Computed values

Formula; Symmetry; System; Theory; Remark; Result
a free-standing (110) film of 3 cation layers cut from tetragonal (P42/nmc) HfO2; -; indexed on a 3.6 × 3.6 × 5.2 Å cell, bare; HSE06 on r²SCAN+rVV10 geometries; "not checked against measurements; the film left that phase as it relaxed, and what it became depends on the search"; "slab energy in excess of the bulk crystal divided by the total area of both surfaces 1.200 J/m^2; ΔE vs. bulk monoclinic (P21/c) 804.1 meV per cation; unsigned vacuum potential jump ΔV_vac between opposite faces 0.01 eV"
reaction Al(CH3CH(CH3)O)* → Al* + CH3CH(CH3)O* on Al-terminated γ-TiAl(110); -; -; r²SCAN+rVV10//rev-vdW-DF2; "this method puts whole depositions too far uphill; the slab's lower magnetic state isn't used"; reaction energy relative to isolated adsorbed species, without coadsorbate interactions 0.52 eV
missing O atom near the interface of a Si4O5N2 film on Si(001); -; 4.3 Å into the amorphous Si4O5N2 from interface 1, site bonded to 2 Si, EF at the VBM of Si, vs. O2 molecules; HISS; "one site in one model; not checked against measurements"; "formation energy for a defect charge of +2 7.91 eV; formation energy for a defect charge of +1 7.96 eV; formation energy for a defect charge of 0 5.92 eV"
surface reaction MoCl4(ads) + H(ads) → MoCl3(ads) + HCl(ads) on Mo(110) bearing 5.3 preadsorbed H per nm²; -; supercell area of 1.12 nm²; harmonic transition-state theory on rev-vdW-DF2; "this method missed its lab check on clean surfaces' barriers; it may split as it lands; no saddle, and the path may rise further; may be too fast, as any rise to the separated fragments isn't counted"; "base-10 logarithm of the per-site forward rate constant in s⁻¹ at 200 °C and unit coverages -11.7; base-10 logarithm of the per-site forward rate constant in s⁻¹ at 300 °C and unit coverages -7.0; base-10 logarithm of the per-site forward rate constant in s⁻¹ at 400 °C and unit coverages -3.8"
an interstitial O2 molecule in amorphous In-Ga-Zn oxide (In:Ga:Zn = 2:1:1); -; at a site beside a void where it rests at charge 0 as a triplet O2 molecule, with O bonded to In at 2.54 Å, In at 2.57 Å, and O bonded to no metal, Fermi level at the conduction band minimum, against O2 gas; HSE06; "a learned potential made the glass; not checked against measurements, and a related check on crystals missed; without dispersion; one site in one model"; "energy of formation for charge state 0 1.75 eV; energy of formation for charge state -1 0.82 eV"
W_6 supported on α-cristobalite SiO2(101) at a surface NH2 coverage of 4.9 nm⁻²; -; -; r²SCAN+rVV10; "the surface is metastable, as it has a lower form; this method missed its lab check; reactions weren't searched for, so a lower one may exist"; energy of the surface-bond-breaking configuration relative to the lowest-energy intact configuration -0.97 eV
H transfer from adsorbed H2O2 to adsorbed acac, giving Hacac* + OOH*, on Rh(111); -; Hacac: acetylacetone (enol), acac: acetylacetonate; rev-vdW-DF2; "this method missed its lab check; the path may rise further; only an estimate, as no saddle converged; the top lies below the separated reactants or products"; activation barrier with respect to the separately adsorbed reactants -0.03 eV
Σ29 (423)[11-2] symmetric tilt grain boundary in bcc Ta; -; -; LAK + Landauer transport; the same calculation in r2SCAN missed its lab check; "specific resistance 0.753 fΩ m²; ⟨R⟩, average electron reflection probability 55.2 %; Landauer conductance per unit area 0.7335 ×10¹⁵ S/m²"
GaP; F-43m, no. 216; H in an interstitial site at the intrinsic (111) stacking fault, q = +1; HSE06 on r²SCAN geometries (VASP); "not checked against measurements; uncertain by about 0.005 eV from the potential step across the fault"; minimum segregation energy over sites in the planar fault, for the side of the polar fault on which the defect has the lower energy, negative if bound to the fault -0.059 eV
gas-phase ion-pair formation e⁻ + Mo(O)MeCl → MoOCl⁺ + CH3⁻ + e⁻; -; -; PBE0-D3(BJ)//ωB97X-D3(BJ); not checked against measurements; Eth (thermochemical, 0 K) 11.17 eV
gaseous Ta((CH3)3CN)(N(CH3)2)3; -; 10 Pa diluted in 100 Pa N2; unimolecular rate theory on ωB97M(2)//PBE0-D3(BJ); the same calculation in ωB97M-V missed its lab check on main-group rates; "base-10 logarithm of the total one-step unimolecular dissociation rate in s⁻¹ at 100 °C -12.9; base-10 logarithm of the total one-step unimolecular dissociation rate in s⁻¹ at 200 °C -7.4; base-10 logarithm of the total one-step unimolecular dissociation rate in s⁻¹ at 300 °C -3.7; base-10 logarithm of the total one-step unimolecular dissociation rate in s⁻¹ at 400 °C -0.9; temperature at which the overall one-step unimolecular dissociation rate reaches 0.01 s⁻¹ 355 °C"
alpha-Al2O3; R-3c, no. 167; Ga_Al, orientationally averaged, 1×10²⁰ cm⁻³ defects in the -2 charge state, Ga displaced from the lattice site on relaxation, without phonon–carrier scattering; PBEsol (partly with r²SCAN force constants) + T-matrix and Boltzmann transport; "the same calculation in r2SCAN missed its lab check on dopants that give free carriers; the defect's scattering is probably a little low; may not be converged in the phonon mesh"; "loss of lattice thermal conductivity (LTC) at 300 K 31 %; defect contribution to the thermal resistivity at 300 K 13 m K/kW"
reaction Nb(Cp)* → Nb* + (Cp)* on Si-terminated NbSi2(10-12); -; -; harmonic transition-state theory on RPBE//rev-vdW-DF2; "a much lower path may exist; DFT didn't follow the whole path"; "200 °C forward rate constant, log10(k/s⁻¹) -21.2; 300 °C forward rate constant, log10(k/s⁻¹) -15.2; 400 °C forward rate constant, log10(k/s⁻¹) -11.1"
amorphous In-Ga-Zn oxide (In:Ga:Zn = 10:1:1); -; Ga atom (bonded to 5 O at 1.89 to 2.15 Å), defect-free, quenched sample 2; r2SCAN; "such values missed their lab check; a learned potential made the glass"; "NQCC C_Q for Ga-71 15.2 MHz; electric-field-gradient (EFG) asymmetry η 0.42"
MgO; Fm-3m, no. 225; -; HSE06 (partly with r²SCAN force constants); -; "maximum phonon frequency 21.6 THz; speed of sound of the slow TA branch averaged over all directions 5.67 km/s; fast S-wave velocity VS1 averaged over propagation directions 6.36 km/s; directionally averaged longitudinal sound velocity 9.89 km/s"
[Ir(H2O)6]3+ + Cl- = [IrCl(H2O)5]2+ + H2O (aqueous); -; -; ωB97M-V/SMD//B3LYP-D4 with 12 explicit outer waters plus a DLPNO-CCSD(T) correction found without them; "the same calculation in ωB97M-V/SMD missed its lab check; the method's mean absolute error on like measurements is 2.3 log units"; log stability constant (log₁₀ K) at 25 °C 6.1
TiN(111), with a full layer of O in the places of the next N, and H on one O in three; -; reaction O-H* + RuCp2 → O-Ru(C5H5)* + CpH (RuCp2 = bis(cyclopentadienyl)ruthenium), 0.93 nm² cell; RPBE//r²SCAN+rVV10; "r2SCAN+rVV10 missed its lab check on barriers; the path was followed in a higher electronic state"; "Ea from the adsorbed state 2.55 eV; apparent activation energy relative to the separated reactants 2.68 eV"
O at the Cu(111)/Ti(0001) coincidence interface; -; one solute atom per 0.66 nm², with Ti strained -0.6% and -0.6% to fit a 4:3 surface-cell match at 30° rotation; RPBE; "not checked against measurements; an idealized interface, with no sites tried inside the Ti"; solute trapping energy at the most stable trap site relative to an interstitial site in bulk Cu, negative if trapped -4.52 eV
gas-phase bond fission of SnF2Br yielding SnFBr + F; -; -; r²SCAN-D4//ωB97X-D3(BJ); not checked against measurements; bond dissociation energy D_0 3.01 eV
non-crystalline In–Ga–Zn oxide with [In]:[Ga]:[Zn] = 1:1:4; -; "Zn atom (neighbours O at 1.96, 1.97 and 2.08 Å; H at 1.65 Å; nearest metal Zn at 2.87 Å; 1.65 Å from the defect) at interstitial H (charge -1; as H on metal; nearest metals Zn at 1.7 Å, In at 2.0 Å, Zn at 2.4 Å, Zn at 3.1 Å and Ga at 3.3 Å)"; LAK on r²SCAN geometries; "such values missed their lab check; a learned potential made the glass; usually not the lowest form at this charge; the sign means little, as η is near 1"; "C_Q(⁶⁷Zn) 22.3 MHz; electric-field-gradient (EFG) asymmetry η 0.90"
AlN(10-10) surface with each top-layer Al capped by one NH2 and each top-layer N by one H; -; "band of the Mo-O stretch of O bonded to Mo (mixed with the twist of NH2 bonded to Al and Mo; bend of NH bonded to three Al; the lower in wavenumber of 2 such; one mode per cell) at the reacting site after the step N-H* + MoO2Cl2 → N-MoO2Cl* + HCl, 0.9 nm² surface cell"; rev-vdW-DF2; the product may have lower forms; mean bond distance of the stretching bonds 1.743 Å
amorphous indium gallium oxide with an atomic In:Ga ratio of 1:2; -; In atom (bonded to 6 O at 2.18 to 2.44 Å), pristine, quenched model 2; r2SCAN; "such values missed their lab check, which had only other elements; a learned potential made the glass"; "¹¹⁵In quadrupole coupling C_Q (eQV_zz/h) 170 MHz; electric-field-gradient (EFG) asymmetry η 0.29"
Cu; Fm-3m, no. 225; {100}-microfaceted close-packed step (A step) on the (111) surface, unreconstructed monatomic step, vicinal (335) surface, terrace width 8.0 Å, Cu atom with coordination number 7 (cutoff 3.03 Å); PBEsol; -; "outward displacement from the bulk position normal to the vicinal surface -0.12 Å; average relative bond-length change Δd/d_bulk -1.9 %; centre of the occupied d band (εd − EF) -2.42 eV"
CuAu-I AlGaAs2; -; La_Ga, ordered alloy; HSE06; this charge state isn't settled; "shortest La–As separation, defect charge 0 2.82 Å; La displacement from the ideal lattice site, charge state 0 0.10 Å"
aqueous-phase Si–N bond breaking by H3PO4 in silicon nitride modeled by the Si(NH2)2F-NHSiH3 cluster; -; no further explicit waters, etchant at 1 mol/L, associative path; DLPNO-CCSD(T)/CBS//B3LYP-D4 plus ωB97M-V/SMD solvation; this method missed its lab check; "G_rel of the reactant complex (RC) at 25 °C, with the infinitely separated reactants set to zero -2.5 kJ/mol; G_rel of the 1st TS (forming Si–O bond, 25 °C, zero at separated reactants) 3.5 kJ/mol; relative Gibbs energy of intermediate 1 (adduct, 25 °C, separated reactants = 0) -43.3 kJ/mol; TS2 free energy referenced to the free reactants (H-transfer step, T = 25 °C) -25.1 kJ/mol; G(INT2, adduct) − G(separated reactants) at 25 °C -51.5 kJ/mol; Gibbs free energy of TS3 (Si-N bond cleavage) relative to the separated reactants at 25 °C -15.3 kJ/mol"
In vacancy with 2 added H atoms near the amorphous HfO2/amorphous In3GaZn2O8 interface; -; at a depth of 3.2 Å in amorphous In3GaZn2O8 from interface 1; HISS; "one site in one model; the glass itself may hold the carrier; the passivant doesn't stay bonded at the defect; includes a wider rearrangement of the stack; the same calculation in HSE06 missed its lab check"; (+2/+1) charge transition level above the VBM of amorphous In3GaZn2O8 0.67 eV
β-Si3N4(0001) bearing 6.0 NH2 groups and 6.0 NH groups per nm²; -; "reaction N-H* + N-SiH2Cl* → (N)2SiH2* + HCl (later ligand exchange; following N-H* + SiH2Cl2 → N-SiH2Cl* + HCl; the grafted Si is bonded to one NH of the surface), 1.50 nm² supercell"; RPBE//r²SCAN+rVV10; "r2SCAN+rVV10 missed its lab check on barriers; may be largely strain"; energy barrier 1.59 eV
gas-phase reaction Cu(NEtMe) → Cu + NEtMe; -; -; a collision-limit estimate on r²SCAN-D4//PBE0-D3(BJ); not checked against measurements; "log10(k∞,max/s⁻¹) at 200 °C -4.8; log10(k∞,max/s⁻¹) at 300 °C -1.2; log10(k∞,max/s⁻¹) at 400 °C 1.4"
amorphous InGaZnO4 (cooled at 270 K/ps); -; "O atom (bonded to 2 In and 2 Zn; 3.84 Å from the defect) at interstitial H (charge -1; as a hydroxyl; nearest metals Zn at 2.4 Å, Zn at 2.5 Å, Ga at 2.5 Å, Zn at 2.9 Å and Zn at 3.1 Å)"; HSE06 on r²SCAN geometries; "such values missed their lab check; a learned potential made the glass; metals trap two of the electrons, and in HSE06 such forms are almost never as stable as charge +1"; ¹⁷O quadrupolar coupling constant C_Q -3.61 MHz
AlTi2C; P63/mmc, no. 194; one H atom captured by the Ti monovacancy, H coordinated by 3 Ti, one Al displaced from its lattice site onto the Ti sublattice, vacancy formation energy included, referenced to H2 gas and elemental Ti; r²SCAN+rVV10 on rescaled r²SCAN geometries; not checked against measurements; "solution energy E_sol excluding zero-point energy 3.49 eV; solution energy E_sol with r²SCAN ZPE 3.55 eV"
free pair of neutral bromine and tantalum atoms; -; energies in the center-of-mass system, classical scattering by the repulsive branch of the lowest state identified; scalar-relativistic MP2; "not checked against measurements; less sure, as one determinant describes the pair poorly"; "σMT(E = 100 eV) 4.89 Å²; σMT(E = 300 eV) 3.12 Å²; σMT(E = 1000 eV) 1.74 Å²"
the gas-phase ion-pair formation e⁻ + Pd(allyl)(OH) → Pd(OH)⁻ + allyl⁺ + e⁻; -; -; PBE0-D3(BJ)//ωB97X-D3(BJ); not checked against measurements; Eth (thermochemical, 0 K) 9.63 eV